compound, symmetry, system, theory, density of states within about 0.2 eV of the Fermi level [states/eV per atom]
Cu3BiSe4, "P-43m, cubic", at the lattice parameters of Cu3BiS4, r2SCAN-L, 0.436
La2Sc2HfZrPt4, "C222, orthorhombic", -, DFT-PBEsol, 0.791